1. MgSc2Br6 (C2/m), 2D sheet, 1L: rVV10 N(E) within ~0.2 eV of E_F 0.690 states/eV per atom
2. RuCo3 (P-6m2), (11-20) surface plane, t_film = 5.1 Å: optPBE-vdW WF 4.73 eV
3. Pb4SnSe5 (Immm), (100) surface plane, t_film = 8.6 Å: r2SCAN calculated bandgap 1.19 eV
4. Ta3WCo8 (P3m1), substitutional niobium impurity at the tantalum site (next to 12 Co, 1 Ta and 3 W), on 1 of 9 sublattice sites: r2SCAN N(E) within ~0.4 eV of E_F 1.375 states/eV per atom